- ordered Cd0.5Hg0.5S (space group Pmn21, #31), (100) surface plane, 6.2 Å film: HSE06@PBE calculated direct band gap 2.546 eV